Calculated properties

| Compound | Case | Theory | Remark | Removal energy (at the easiest site found, with any ligands taken from the surface) [eV] |
|---|---|---|---|---|
| bare Ru(10$\bar{1}$0) following nitrogen adsorption, 17.4 × 10¹⁴ cm⁻² N added | removal of one surface atom as Ru(g), periodic surface cell, 0.92 nm² in area | RPBE//r²SCAN+rVV10 | not checked against measurements; a rebuilt layer, which a real surface needn't reach; an upper bound; r2SCAN+rVV10's magnetism here may be an artefact | 6.81 |
| AlN(10-10), with one NH2 on each top Al and one H on each top N, after adsorbing 8.6 HF per nm² | removal of one surface atom as AlF3(g), 0.93 nm² cell | RPBE//r²SCAN+rVV10 | not checked against measurements; a rebuilt layer, which a real surface needn't reach; an upper bound | 2.85 |
| initially bare Si(100), with buckled dimers (p(2×2)), after adsorbing 5.1 I per nm² | removal of one surface atom as SiI4(g), 1.18 nm² cell | HSE06//r²SCAN+rVV10 | not checked against measurements; an upper bound | 5.78 |
| initially bare Ag(111), after adsorbing 3.5 S per nm² | removal of one surface atom as Ag(g), 0.86 nm² cell | RPBE//r²SCAN+rVV10 | not checked against measurements; an upper bound | 2.08 |
| Ge(100)-(2×1) + 1 Cl per dimer atom + 6.3 O/nm² | removal of one surface atom as GeO(g), periodic surface cell, 1.28 nm² in area | RPBE//r²SCAN+rVV10 | not checked against measurements; a rebuilt layer, which a real surface needn't reach; an upper bound | 1.25 |
| bare Mo(211) following bromine adsorption, 12.4 × 10¹⁴ cm⁻² Br added | removal of one surface atom as MoBr3(g), periodic surface cell, 0.97 nm² in area | rev-vdW-DF2//r²SCAN+rVV10 | not checked against measurements; a rebuilt layer, which a real surface needn't reach; an upper bound; r2SCAN+rVV10's magnetism here may be an artefact | 1.30 |
| initially bare Nb(110), after adsorbing 9.8 O per nm² | removal of one surface atom as NbO2(g), 0.92 nm² cell | r²SCAN+rVV10 | not checked against measurements; an upper bound | 7.76 |
| restructured bare (001) surface of monoclinic ZrO$_{2}$ following uptake of 11.2 HCl per nm² | removal of one surface atom as H2O(g), periodic surface cell, 1.07 nm² in area | rev-vdW-DF2//r²SCAN+rVV10 | not checked against measurements; a rebuilt layer, which a real surface needn't reach; an upper bound | 0.80 |
| H-covered 4H-SiC(0001) face (H:Si = 1:1 in the top layer) after 12.2 H per nm² are replaced by I | removal of one surface atom as CI4(g), periodic surface cell, 0.98 nm² in area | rev-vdW-DF2//r²SCAN+rVV10 | not checked against measurements; a rebuilt layer, which a real surface needn't reach; an upper bound; on the hexagonally stacked one of this polytype's two terraces | 3.92 |
| bare Ir(100) following chlorine adsorption, 13.6 × 10¹⁴ cm⁻² Cl added | removal of one surface atom as IrCl3(g), periodic surface cell, 1.18 nm² in area | r²SCAN+rVV10 | not checked against measurements; a rebuilt layer, which a real surface needn't reach; an upper bound | 4.54 |
| Si$_{0.5}$Ge$_{0.5}$(100) p(2×2) buckled-dimer surface with 1.6 O atoms nm⁻² adsorbed on the initially clean surface | removal of one surface atom as SiO(g), periodic surface cell, 1.23 nm² in area | HSE06//r²SCAN+rVV10 | not checked against measurements; a rebuilt layer, which a real surface needn't reach; an upper bound; one random arrangement of the alloy | 4.19 |
| ZrN(100) surface carrying 4.8 adsorbed bromine atoms per nm², with no adsorbates beforehand | removal of one surface atom as ZrBr4(g), periodic surface cell, 0.84 nm² in area | r²SCAN+rVV10 | not checked against measurements; an upper bound | 6.77 |
| surface obtained by adsorbing 5.5 HBr per nm² on the bare (001) face of anatase TiO$_{2}$ | removal of one surface atom as TiBr4(g), periodic surface cell, 1.28 nm² in area | RPBE//r²SCAN+rVV10 | not checked against measurements; a rebuilt layer, which a real surface needn't reach; an upper bound; the starting surface has a lower form | 0.19 |
| bare Rh(111) following bromine adsorption, 16.1 × 10¹⁴ cm⁻² Br added | removal of one surface atom as RhBr3(g), periodic surface cell, 0.75 nm² in area | rev-vdW-DF2//r²SCAN+rVV10 | not checked against measurements; a rebuilt layer, which a real surface needn't reach; an upper bound; r2SCAN+rVV10's magnetism here may be an artefact | 2.81 |
| initially bare hexagonal La$_{2}$O$_{3}$(0001) surface with 2 F in place of each of 7.5 O per nm² | removal of one surface atom as LaF3(g), periodic surface cell, 1.20 nm² in area | rev-vdW-DF2//r²SCAN+rVV10 | not checked against measurements; a rebuilt layer, which a real surface needn't reach; an upper bound | 7.45 |
| NbN(100), bare before modification, with each of 5.2 N per nm² replaced by 3 Cl | removal of one surface atom as NbCl(g), periodic surface cell, 0.78 nm² in area | rev-vdW-DF2//r²SCAN+rVV10 | not checked against measurements; a rebuilt layer, which a real surface needn't reach; an upper bound; the slab may be too thin | 5.60 |
| initially bare diamond(100), with symmetric dimers (2×1), after adsorbing 7.9 Cl per nm² | removal of one surface atom as CCl(g), 1.01 nm² cell | r²SCAN+rVV10 | not checked against measurements; an upper bound; its electronic state is in doubt; r2SCAN+rVV10's magnetism here may be an artefact | 7.94 |
| initially bare VN(100), after replacing 6.0 N per nm² by 3 Cl each | removal of one surface atom as VCl4(g), 0.67 nm² cell | RPBE//r²SCAN+rVV10 | not checked against measurements; a rebuilt layer, which a real surface needn't reach; an upper bound; its electronic state is in doubt | 0.57 |
| initially bare In0.5Ga0.5As(110), after adsorbing 2.7 Cl per nm² | removal of one surface atom as InCl(g), 1.46 nm² cell | RPBE//r²SCAN+rVV10 | not checked against measurements; a rebuilt layer, which a real surface needn't reach; an upper bound; the alloy is an ordered stand-in | 1.28 |
| rearranged form of bare C54-TiSi$_{2}$(001), after adsorbing 15.3 F per nm² | removal of one surface atom as SiF4(g), periodic surface cell, 1.57 nm² in area | r²SCAN+rVV10 | not checked against measurements; a rebuilt layer, which a real surface needn't reach; an upper bound | 0.66 |
| β-Si3N4(10-10) with 4.5 NH2 and 4.5 NH per nm², after adsorbing 4.5 HCl per nm² | removal of one surface atom as NH3(g), 1.32 nm² cell | rev-vdW-DF2//r²SCAN+rVV10 | not checked against measurements; an upper bound | 1.47 |
| GaAs(110) surface carrying 1.5 adsorbed hydrogen atoms per nm², with no adsorbates beforehand | removal of one surface atom as GaH(g), periodic surface cell, 1.35 nm² in area | r²SCAN+rVV10 | not checked against measurements; an upper bound | 3.81 |
| initially bare monoclinic HfO2(-111), after adsorbing 10.7 HBr per nm² | removal of one surface atom as H2O(g), 1.31 nm² cell | r²SCAN+rVV10 | not checked against measurements; a rebuilt layer, which a real surface needn't reach; an upper bound | 1.14 |
| α-Al$_{2}$O$_{3}$(1$\bar{1}$02) (initially bare) after replacement of 6.6 O/nm² with 2 Cl per O | removal of one surface atom as AlCl3(g), periodic surface cell, 1.22 nm² in area | r²SCAN+rVV10 | not checked against measurements; a rebuilt layer, which a real surface needn't reach; an upper bound | 1.36 |